We ran PBEsol on r2SCAN+rVV10 geometries on a short-circuited ZrN(111)/Al$_{0.67}$Sc$_{0.33}$N(0001)/ZrN(111) capacitor with a wurtzite film and Zr-terminated electrodes (8-cation-plane alloy slab with ordered zigzag chains of the minor cation, ZrN in the NaCl structure epitaxially strained to the slab, atomically abrupt contacts, no domain walls) (remark: the same calculation in HSE06 missed its lab check; a band edge may be pinned at the Fermi level) and found that its electron barrier (interface that the polarization points away from) is 0.62 eV, its electron barrier (interface that the polarization points toward) is 0.22 eV, its hole barrier (interface that the polarization points away from) is 2.10 eV and its hole barrier (interface that the polarization points toward) is 2.50 eV. We ran spin-polarized r2SCAN+rVV10 on geometries relaxed without spin on a shorted capacitor of polar (Pca21) HfO2 (001) between VO2-ended SrVO3(001) electrodes (8 cation planes thick, cubic perovskite SrVO3 strained to fit the film, abrupt single-domain model, polarization counted from cubic fluorite) (remark: the same calculation in HSE06 missed its lab check; the electrode is strained by up to 7.2%; an electrode reconstructed; sensitive to spin) and found that its electron barrier (interface that the polarization points away from) is 3.01 eV, its electron barrier (interface that the polarization points toward) is 3.73 eV, its hole barrier (interface that the polarization points away from) is 2.00 eV and its hole barrier (interface that the polarization points toward) is 1.28 eV. When a shorted capacitor of wurtzite Al0.75Y0.25N (0001) between Nb-ended NbN(111) electrodes (8 cation planes thick, ordered alloy with zigzag chains of the rarer cation, rock-salt NbN strained to fit the film, abrupt single-domain model) is calculated with LDA on r2SCAN+rVV10 geometries (remark: the same calculation in HSE06 missed its lab check; the electrode is strained by up to 7.4%; an electrode reconstructed), the electron barrier (interface that the polarization points away from) is 0.70 eV, the electron barrier (interface that the polarization points toward) is 0.97 eV, the hole barrier (interface that the polarization points away from) is 2.08 eV and the hole barrier (interface that the polarization points toward) is 1.81 eV. We ran PBEsol on r2SCAN+rVV10 geometries on a tetragonal PbTiO$_{3}$(001) film (space group P4mm) between two short-circuited VO$_{2}$-terminated SrVO$_{3}$(001) electrodes (17 cation layers, PbO-terminated, cubic perovskite SrVO$_{3}$ strained to match the film, abrupt interfaces, single domain) (remark: the same calculation in HSE06 missed its lab check; carriers spilled into the film in r2SCAN+rVV10, so barriers and fields reflect a pinned band edge, not the interface) and found that its electron barrier (interface that the polarization points away from) is 0.56 eV, its electron barrier (interface that the polarization points toward) is -0.41 eV, its hole barrier (interface that the polarization points away from) is 1.08 eV and its hole barrier (interface that the polarization points toward) is 2.05 eV. We ran TASK on r2SCAN+rVV10 geometries on a short-circuited TaN(111)/Al$_{0.75}$Y$_{0.25}$N(0001)/TaN(111) capacitor with a wurtzite film and N-terminated electrodes (8-cation-plane alloy slab with ordered zigzag chains of the minor cation, TaN in the NaCl structure epitaxially strained to the slab, atomically abrupt contacts, no domain walls) (remark: the same calculation in HSE06 missed its lab check; the electrode is strained by up to 7.8%; an electrode reconstructed) and found that its electron barrier (interface that the polarization points away from) is 1.64 eV, its electron barrier (interface that the polarization points toward) is 2.02 eV, its hole barrier (interface that the polarization points away from) is 2.63 eV and its hole barrier (interface that the polarization points toward) is 2.24 eV. When the short-circuited Ru(0001)/Pca2_1-Hf$_{0.5}$Zr$_{0.5}$O$_{2}$(111)/Ru(0001) heterostructure (ordered alloy, 6 cation layers thick, Ru (hcp) strained to the film's in-plane lattice, single down-polarized domain, abrupt interfaces, polarization zero at cubic fluorite, top interface enriched by 1/2 O per topmost cation) is calculated with PBEsol with a finer k-mesh on r2SCAN+rVV10 geometries (remark: the same calculation in HSE06 missed its lab check), the electron barrier (interface that the polarization points away from) is 1.98 eV, the electron barrier (interface that the polarization points toward) is 1.76 eV, the hole barrier (interface that the polarization points away from) is 2.03 eV and the hole barrier (interface that the polarization points toward) is 2.25 eV. We ran RPBE on r2SCAN+rVV10 geometries on a shorted MIM structure with iridium-terminated IrAl(001) plates and a (001)-oriented P4mm BaTiO$_{3}$ insulator (16 cation planes thick, ending in TiO2 below and BaO above, CsCl-type IrAl strained to fit the film, abrupt single-domain model, polarized toward the top interface) (remark: the same calculation in HSE06 missed its lab check; the electrode is strained by up to 6.2%; a band edge may be pinned at the Fermi level) and found that its electron barrier (interface that the polarization points away from) is 0.28 eV, its electron barrier (interface that the polarization points toward) is 0.66 eV, its hole barrier (interface that the polarization points away from) is 1.63 eV and its hole barrier (interface that the polarization points toward) is 1.26 eV. When the short-circuited Ru(0001)/Pca2_1-ZrO$_{2}$(111)/Ru(0001) heterostructure (6 cation layers thick, hcp Ru strained to match the film, abrupt interfaces, single domain, polarization relative to cubic fluorite) is calculated with RPBE on r2SCAN+rVV10 geometries (remark: the same calculation in HSE06 missed its lab check), the electron barrier (interface that the polarization points away from) is 1.44 eV, the electron barrier (interface that the polarization points toward) is 1.64 eV, the hole barrier (interface that the polarization points away from) is 2.47 eV and the hole barrier (interface that the polarization points toward) is 2.27 eV. We ran RPBE on r2SCAN+rVV10 geometries on a short-circuited metal-insulator-metal stack (metal: Pt(111), insulator: wurtzite Al$_{0.67}$Sc$_{0.33}$N(0001)) (8 cation planes thick, ordered alloy with zigzag chains of the rarer cation, fcc Pt strained to fit the film, abrupt single-domain model, with 1/3 N added for each outermost cation at its top interface, polarized away from the top interface) (remark: the same calculation in HSE06 missed its lab check) and found that its electron barrier (interface that the polarization points away from) is 2.02 eV, its electron barrier (interface that the polarization points toward) is 1.90 eV, its hole barrier (interface that the polarization points away from) is 0.93 eV and its hole barrier (interface that the polarization points toward) is 1.04 eV. When an MFM capacitor at 0 V (ferroelectric: tetragonal P4mm BaTiO$_{3}$ (001), both electrodes: Al (001)) (17 cation planes thick, ending in TiO2, fcc Al strained to fit the film, abrupt single-domain model) is calculated with HSE06 band edges on the r2SCAN+rVV10 line-up (remark: this method missed its lab check; carriers spilled into the film in r2SCAN+rVV10, so barriers and fields reflect a pinned band edge, not the interface), the electron barrier (interface that the polarization points away from) is 0.17 eV, the electron barrier (interface that the polarization points toward) is 0.18 eV, the hole barrier (interface that the polarization points away from) is 3.15 eV and the hole barrier (interface that the polarization points toward) is 3.14 eV. When the short-circuited W(110)/Pca2_1-Hf$_{0.5}$Zr$_{0.5}$O$_{2}$(001)/W(110) heterostructure (8 cation planes thick, ordered alloy, bcc W strained to fit the film, abrupt single-domain model, polarization counted from cubic fluorite, with 1 O added for each outermost cation at its top interface, polarized toward the top interface) is calculated with PBEsol with a finer k-mesh on r2SCAN+rVV10 geometries (remark: the same calculation in HSE06 missed its lab check), the electron barrier (interface that the polarization points away from) is 1.29 eV, the electron barrier (interface that the polarization points toward) is 1.22 eV, the hole barrier (interface that the polarization points away from) is 2.74 eV and the hole barrier (interface that the polarization points toward) is 2.81 eV. When a short-circuited capacitor of orthorhombic Pca2_1 Hf$_{0.5}$Zr$_{0.5}$O$_{2}$(001) with TaN(001) electrodes (NaCl-type TaN strained onto a cation-ordered film of 8 cation planes, sharp-interface monodomain model, polarization relative to the cubic CaF₂-type structure) is calculated with HSE06 band edges on the r2SCAN+rVV10 line-up (remark: this method missed its lab check; the electrode is strained by up to 6.9%), the electron barrier (interface that the polarization points away from) is 1.80 eV, the electron barrier (interface that the polarization points toward) is 1.45 eV, the hole barrier (interface that the polarization points away from) is 3.96 eV and the hole barrier (interface that the polarization points toward) is 4.32 eV.